Computed values

Calculations on neutral As on the In site (As_In) in In2GaAlAs4 (Pmm2) (pure-element reservoirs, 32-atom supercell) with DFT (LDA) (remark: doubtful: it includes the strain energy of another functional's geometry) yield a formation energy E_f of 1.68 eV.